Computed values

formation of the H2O⁺/SnH2⁻ ion pair in electron collisions with free SnH2(OH2) molecules
functional: PBE0-D3(BJ)//ωB97X-D3(BJ)
remark: not checked against measurements
thermodynamic energy threshold E_thr at 0 K: 11.66 eV

F⁺ fragment ion production via e⁻ + InH2F → InH2 + F⁺ + 2e⁻ in the gas phase
functional: ωB97M-V//ωB97X-D3(BJ)
remark: not checked against measurements
thermodynamic energy threshold E_thr at 0 K: 22.52 eV

gas-phase dissociative electron attachment e⁻ + c-C4H6F2 → C4H6F (SMILES F[C]1CCC1) + F⁻, parent molecule: 1,1-difluorocyclobutane
functional: PBE0-D3(BJ)//ωB97X-D3(BJ)
remark: not checked against measurements
thermodynamic energy threshold E_thr at 0 K: 1.85 eV

the gas-phase dissociative ionization e⁻ + FeCpCl(CO) → FeCp(CO) + Cl⁺ + 2 e⁻
functional: ωB97M-V//ωB97X-D3(BJ)
remark: not checked against measurements; a ground state's spin is unsure
thermodynamic energy threshold E_thr at 0 K: 16.43 eV

electron-impact cracking of WOF2 gas to WOF⁺ + F + 2e⁻
functional: CCSD(T)//ωB97X-D3(BJ)
remark: not checked against measurements
thermodynamic energy threshold E_thr at 0 K: 14.92 eV

the gas-phase dissociative ionization e⁻ + GaMe(SMe) → GaMe⁺ + SMe + 2 e⁻
functional: PBE0-D3(BJ)//ωB97X-D3(BJ)
remark: not checked against measurements
thermodynamic energy threshold E_thr at 0 K: 9.61 eV

F-atom loss on electron ionization of gaseous CF3CF=CHF (products: CHFCFCF2⁺ + F + 2 e⁻), parent molecule: (Z)-1,2,3,3,3-pentafluoropropene
functional: ωB97M-V//ωB97X-D3(BJ)
thermodynamic energy threshold E_thr at 0 K: 12.92 eV

Zn(NH2)⁺ + NH2 + 2e⁻ channel in electron ionization of gas-phase Zn(NH2)2
functional: B2GP-PLYP-D3(BJ)//ωB97X-D3(BJ)
remark: not checked against measurements
thermodynamic energy threshold E_thr at 0 K: 11.55 eV

the gas-phase dissociative ionization e⁻ + SOCl → SO + Cl⁺ + 2 e⁻
functional: B2GP-PLYP-D3(BJ)//ωB97X-D3(BJ)
remark: not checked against measurements
thermodynamic energy threshold E_thr at 0 K: 15.10 eV

S⁺ fragment ion production via e⁻ + PtS2 → PtS + S⁺ + 2e⁻ in the gas phase
functional: PBE0-D3(BJ)//ωB97X-D3(BJ)
remark: not checked against measurements
thermodynamic energy threshold E_thr at 0 K: 13.86 eV

GeCl3⁻ formation through loss of neutral NH2 in DEA to gaseous GeCl3(NH2)
functional: B2GP-PLYP-D3(BJ)//ωB97X-D3(BJ)
remark: not checked against measurements
thermodynamic energy threshold E_thr at 0 K: -0.26 eV

F⁺ fragment ion production via e⁻ + SnF2(OH) → SnF(OH) + F⁺ + 2e⁻ in the gas phase
functional: ωB97M-V//ωB97X-D3(BJ)
remark: not checked against measurements
thermodynamic energy threshold E_thr at 0 K: 20.11 eV

dissociative electron capture by gaseous SiF2BrI to give SiFBrI⁻ and atomic fluorine
functional: PBE0-D3(BJ)//ωB97X-D3(BJ)
remark: not checked against measurements
thermodynamic energy threshold E_thr at 0 K: 3.32 eV

Cl⁻ formation from gaseous GeF2Cl2 by electron-induced ion-pair dissociation, leaving GeF2Cl⁺
functional: PBE0-D3(BJ)//ωB97X-D3(BJ)
remark: not checked against measurements
thermodynamic energy threshold E_thr at 0 K: 9.79 eV

gas-phase negative ion formation via e⁻ + HfF3Cl → HfF3 + Cl⁻
functional: r2SCAN-D4//ωB97X-D3(BJ)
remark: not checked against measurements
thermodynamic energy threshold E_thr at 0 K: 1.74 eV

gas-phase dissociative ionization e⁻ + Hf(OMe)4(OH2) → Hf(OMe)3(OH2) + OCH3⁺ (rearranged) + 2 e⁻
functional: ωB97M-V//ωB97X-D3(BJ)
remark: not checked against measurements
thermodynamic energy threshold E_thr at 0 K: 12.32 eV

gas-phase dissociative ionization e⁻ + TiCp(OH) → Ti(OH) + Cp⁺ + 2 e⁻
functional: PBE0-D3(BJ)//ωB97X-D3(BJ)
remark: not checked against measurements; a ground state's spin is unsure
thermodynamic energy threshold E_thr at 0 K: 12.69 eV

gas-phase dissociative electron attachment e⁻ + MgH(vinyl) → Mg(vinyl)⁻ + H
functional: r2SCAN-D4//ωB97X-D3(BJ)
remark: not checked against measurements
thermodynamic energy threshold E_thr at 0 K: 1.98 eV

the gas-phase dissociative ionization e⁻ + W(O)Me → WMe + O⁺ + 2 e⁻
functional: B2GP-PLYP-D3(BJ)//ωB97X-D3(BJ)
remark: not checked against measurements
thermodynamic energy threshold E_thr at 0 K: 21.16 eV

I⁺ fragment ion production via e⁻ + RhI3 → RhI2 + I⁺ + 2e⁻ in the gas phase
functional: B2GP-PLYP-D3(BJ)//ωB97X-D3(BJ)
remark: not checked against measurements; includes a large, rough spin-orbit shift; a ground state's spin is unsure
thermodynamic energy threshold E_thr at 0 K: 12.54 eV

InH(OH)⁻ formation through loss of neutral OH in DEA to gaseous InH(OH)2
functional: ωB97M-V//ωB97X-D3(BJ)
remark: not checked against measurements
thermodynamic energy threshold E_thr at 0 K: 2.03 eV

gas-phase reaction e + AlH(SiH3) → SiH3⁺ + AlH + 2e
functional: B2GP-PLYP-D3(BJ)//ωB97X-D3(BJ)
remark: not checked against measurements
thermodynamic energy threshold E_thr at 0 K: 9.57 eV

the gas-phase dissociative ionization e⁻ + MnMe(CO)3 → MnMe(CO)2⁺ + CO + 2 e⁻
functional: PBE0-D3(BJ)//ωB97X-D3(BJ)
remark: not checked against measurements; a ground state's spin is unsure
thermodynamic energy threshold E_thr at 0 K: 7.40 eV

dissociative electron capture by gaseous SnH(NH2)2 to give Sn(NH2)2⁻ and atomic hydrogen
functional: CCSD(T)//ωB97X-D3(BJ)
remark: not checked against measurements
thermodynamic energy threshold E_thr at 0 K: 0.90 eV